{"formula": "NH2-functionalized (101) face of α-cristobalite SiO2 (4.9 groups/nm²)", "case": "band of the antisymmetric Si-C stretch of CH3 bonded to Si (mixed with the symmetric Si-N stretch of NH bonded to two Si; the higher in wavenumber of 2 such; one mode per cell) at the reacting site after the step N-H* + SiMe3(NMe2) → N-SiMe3* + HNMe2, in-plane cell area of 1.6 nm²", "xc": "GGA-PBEsol", "remark": "such values missed their lab check in r2SCAN+rVV10; one of several forms of this termination; the product may have lower forms", "band position (harmonic approximation) [cm⁻¹]": 711}